HSE gives Zn on Al's site in wurtzite AlN in P63mc (charge 0, spin 1/2, about C3v symmetry, nucleus: Al with 4 N at 1.85 to 1.91 Å, 3.76 Å from the atom with the most spin, mean of 6 alike) (remark: the isotropic part lacks core polarization) an a_iso(²⁷Al) of -2.12 MHz and a ²⁷Al anisotropic hyperfine constant b (A∥ = a + 2b) of 0.28 MHz.
DFT-LDA predicts that perovskite BaTiO3 with 1 C for Ti in 8 formula units (stress-free, space group R3m, pseudocubic axes a ≤ b ≤ c, single domain at 0 K and fixed strain) (remark: the same calculation in r2SCAN+rVV10 missed its lab check; functionals give different forms of the perovskite cell; the cell is polar, so this may be a frozen ferroelectric's response) has an isotropic average of the static dielectric tensor of 66.7, a static k-value in the a direction of 66.7, a static ε_r along b of 66.7 and a static dielectric constant along c of 66.7.
rev-vdW-DF2 gives HCOOH* dissociation to COOH* and H* on the Rh(211) surface at a Cp precoverage of 1.7 nm⁻² (1.78 nm² of surface per periodic cell) (remark: not checked against measurements; the search may have missed a lower arrangement of the layer) a surface reaction energy ΔE, each adsorbate in its own cell of -0.71 eV.
RPBE gives P in an interstitial position (P_i) in cobalt metal in P63/mmc, #194 (FM, p(PH3) = p(H2) = 1 bar, compound formation neglected) (remark: not checked against measurements) a common logarithm of the equilibrium P-to-host atom ratio in solid solution at 100 °C of -24.5, a common logarithm of the equilibrium P-to-host atom ratio in solid solution at 400 °C of -13.0 and a common logarithm of the equilibrium P-to-host atom ratio in solid solution at 800 °C of -7.5.
PBEsol on HSE06 geometries gives the Mg-F pair (MgGa–FO) in β-gallia in C2/m, #12 (charge state +1, S = 1/2, at the O site coordinated by 3 Ga (mean bond length 1.91 Å) and the Ga site coordinated by 6 O (mean bond length 2.00 Å), approximately C1 symmetry) a combined contribution of all fluorine atoms to the net spin magnetisation of 0.00 electrons, a combined contribution of all gallium atoms to the net spin magnetisation of -0.01 electrons, a combined contribution of all magnesium atoms to the net spin magnetisation of 0.00 electrons and a combined contribution of all oxygen atoms to the net spin magnetisation of 1.02 electrons.
r²SCAN on HSE06 geometries gives the Te-Si pair (TeP–SiGa) in gallium(III) phosphide (charge +1, spin 1/2, about C3v symmetry, nucleus: Te with 3 Ga at 2.64 Å and 1 Si at 2.87 Å, part of the defect, 2.87 Å from the atom with the most spin) (remark: this charge is never the stable one; the isotropic part lacks core polarization; in a test radical the isotropic part was over 25% off the all-electron value) an isotropic ¹²⁵Te hyperfine coupling a of -1183 MHz and an anisotropic ¹²⁵Te hyperfine constant b (A∥ = a + 2b) of -21.9 MHz.
r²SCAN with semicore states gives an In atom (bonded to 5 O at 2.11 to 2.26 Å) in amorphous phase of In-Ga-Zn-O with 10:1:1 cation stoichiometry (no defects, quench #5) (remark: such values missed their lab check, which had only other elements; a learned potential made the glass) a ¹¹⁵In C_Q of 168 MHz.
HSE06-D3(BJ)//r²SCAN+rVV10 gives the reaction O-H* + ZrI4 → O-ZrI3* + HI (first ligand exchange) on hydroxylated m-HfO2(-111) slab carrying 2.3 terminal OH and 2.3 bridging OH groups per square nanometre (calculated in a cell of 1.31 square nanometers) (remark: r2SCAN+rVV10 missed its lab check on barriers; other bonds change too) an activation barrier from the start of the path of 1.16 eV, a barrier height measured from the separated reactants of -2.41 eV, a reverse activation energy from an intermediate of 1.53 eV and an effective barrier with desorption included (largest climb from any state to a later one along the reaction path) of 1.65 eV.
rev-vdW-DF2 gives the band of the W-F stretch of F bonded to W (one mode per cell) at the reacting site after the step WF4* → WF3* + F* (earlier: WF6 dissociates at its bond to F, then the fragment gives F to the face) on Ru(0001) (clean) (cell covering 1.0 square nanometres) (remark: the product may have lower forms) an average bond length for the stretching mode of 1.894 Å.
optB88-vdW on rev-vdW-DF2 geometries gives an ordered monolayer of the phosphonic acid C12H27O3P (R-PO(OH)2 → RPO3* + H2, R = dodecyl) on bare Pt(111) (5 molecules per nm², 1 per cell) (remark: not checked against measurements; noisy by about 0.05 eV) a substrate workfunction (WF) before SAM deposition of 5.99 eV.
r²SCAN gives O-site As (AsO) in dizinc stannate in P4122, #91 (site 8d, coordination Zn ×3, Sn ×1, d_avg = 2.04 Å) a nearest-neighbour As–O distance, charge state +5 of 1.81 Å, an arsenic displacement from the lattice site in the +5 charge state of 2.04 Å, a nearest-neighbour As–O distance, charge state +3 of 1.87 Å, an arsenic displacement from the lattice site in the +3 charge state of 1.20 Å, a nearest-neighbour As–O distance, charge state +2 of 1.91 Å and an arsenic displacement from the lattice site in the +2 charge state of 0.71 Å.
r²SCAN gives an O atom (neighbours Ga at 1.89 Å (which has 4 O), Ga at 1.92 Å (5 O), Zn at 1.92 Å (4 O); H at 2.25 Å; 2.25 Å from the defect) at interstitial H (charge -1; as H on metal; nearest metals Ga at 1.6 Å, Ga at 1.7 Å, Ga at 2.8 Å, Ga at 3.0 Å and Ga at 3.1 Å) in amorphous GaZnO_x (Ga/Zn = 5/1) (remark: such values missed their lab check; a learned potential made the glass; usually not the lowest form at this charge) a C_Q (e²qQ/h) of ¹⁷O of 5.45 MHz and a quadrupolar asymmetry of 0.58.
r²SCAN molecular dynamics predicts that the recoil ejection of Si(NH3) from the surface of β-Si3N4(0001) with 6.0 NH2 and 6.0 NH per nm², then modified (added HCl: 0.7 per nm²) (kick along the outward normal to the group Si(NH3) as a whole, which has 3 Si-N bonds to the surface and whose Si lies 2.70 Å below the highest atom, 1.50 nm² cell at 0 K, one trajectory after a recoil of 33.18 eV, the departing fragment being the kicked atoms with any ligands that hung on them, less any that have broken away) has a sum of the atomic-sphere magnetic moments of the departing fragment at 4.5 fs of 0.00 μ_B, a sum of the atomic-sphere magnetic moments of the departing fragment at 9 fs of 0.00 μ_B, a sum of the atomic-sphere magnetic moments of the departing fragment at 14.26 fs of 0.33 μ_B, a sum of the atomic-sphere magnetic moments of the departing fragment at 19.35 fs of 0.12 μ_B, a sum of the atomic-sphere magnetic moments of the departing fragment at 25.39 fs of 0.01 μ_B and a sum of the atomic-sphere magnetic moments of the departing fragment at 31.32 fs of 0.03 μ_B.
LAK on r²SCAN geometries predicts that an O atom (bonded to 1 In, 2 Ga and 1 Zn; 3.68 Å from the defect) at an O vacancy holding one H (charge +1; as H on metal; the missing O was bonded to 3 In and 1 Zn; nearest metals In at 2.2 Å, In at 2.5 Å, Zn at 2.5 Å, In at 2.5 Å and In at 3.0 Å) in amorphous phase of In-Ga-Zn-O with 1:3:6 cation stoichiometry (remark: such values missed their lab check; a learned potential made the glass; the sign means little, as η is near 1) has a C_Q (e²qQ/h) of ¹⁷O of 1.71 MHz.
PBEsol on r²SCAN+rVV10 geometries predicts that a freestanding rutile-type SnO2 (P42/mnm) nanosheet with (110) faces and a thickness of 6 cation layers (dopants in the second cation layer: 2 In for Sn and 1 O vacancy in a bare 2×1 cell of 43 Å²) (remark: the same calculation in r2SCAN+rVV10 missed its lab check) has a segregation energy of In from the film's middle, negative if favorable of -0.093 eV per In.
rev-vdW-DF2 with HSE06 band edges gives Au in an interstitial position (Au_i) in 3R-molybdenum(IV) sulfide (Δμ_i = 0 for all elements, relative to the elemental phases) (remark: a lower state may be missing; not checked against measurements) a defect formation energy with E_F halfway between the VBM and CBM of 2.74 eV and a favoured charge state with the Fermi energy at the middle of the band gap of 1 e.
r²SCAN with HSE06 band edges predicts that Co in an interstitial position (Co_i) in luzonite-type Ga0.75Al0.25As (chemically ordered alloy) (remark: a lower state may be missing; less sure for a partly filled d or f shell; a charge may not be stable) has a donor level (0/+) above E_v of 1.57 eV, a donor level (0/+) below E_c of 0.10 eV, an acceptor level (-/0) above E_v of 1.63 eV and an acceptor level (-/0) below E_c of 0.04 eV.
RPBE//rev-vdW-DF2 predicts that the dissociation step *Al(CH3)3 → *Al(CH3)2 + *CH3 on Cl/Mo(110) with 5.3 Cl atoms per nm² already on the surface (1.12 nm² of surface per periodic cell) (remark: an adsorbed state may be short-lived; the layer rearranges into a higher form than its reference, and a lower one may exist; the reactant is unbound in this method, so this means little) has a forward activation barrier from the adsorbed reactant of 0.02 eV.
RPBE//rev-vdW-DF2 predicts that H2O* + Cl* → HCl* + OH* on Al/Cu-terminated θ-CuAl2(101) (remark: not checked against measurements) has a surface reaction energy ΔE, each adsorbate in its own cell of 0.62 eV.
r²SCAN-D4//ωB97X-D3(BJ) gives the gas-phase ion-pair formation e⁻ + NMe2Pr → nPr⁻ + NMe2⁺ (rearranged) + e⁻ (parent molecule: N,N-dimethylpropylamine) (remark: not checked against measurements) a 0 K thermochemical limit for the reaction of 9.07 eV.
r²SCAN on HSE06 geometries predicts that a W substitutional (WC) in cubic diamond (carbon) (charge 0, spin 1, about Td symmetry, nucleus: C with 4 C at 1.50 to 1.56 Å, 2.59 Å from the atom with the most spin, mean of 12 alike) has an atomic spin population (Voronoi partitioning) of 0.030 electrons.
r²SCAN predicts that Pca2₁ Hf0.5Zr0.5O2 with 6.25% Mg on cation sites, compensated by vacancies on 3.12% of O sites (coherent with the (001) plane of the polar phase at 0% biaxial strain, in its own most stable orientation, one SQS supercell (Hf15Zr15Mg2O62)) (remark: not checked against measurements) has a relative energy (polar Pca2_1 film = 0) of 0.0 meV per formula unit.
ωB97M-V//ωB97X-D3(BJ) gives gaseous CrO2(OiPr)2 (name: diisopropoxodioxochromium) a Cr 3d character of the added electron's orbital in the geometry-optimised anion of 63 %, an O 2p character of the added electron's orbital in the geometry-optimised anion of 29 %, a proportion of the added electron's orbital lying outside the occupied shells of the free atoms at the optimized anion geometry of 6 % and an excess-electron orbital RMS radius (optimised anion) of 1.3 Å.
rev-vdW-DF2 predicts that the band of the O-H stretch of weakly hydrogen-bonded OH bonded to Si (the higher in wavenumber of 2 such; 2 modes per cell) at the reacting site before the step Ru(chd)(CO)3 → Ru(chd)(CO)2* + CO (chd = 1,3-cyclohexadiene) on α-cristobalite SiO2(101) with 4.9 single silanols per nm² (1.6 nm² cell) has an average bond length for the stretching mode of 0.976 Å.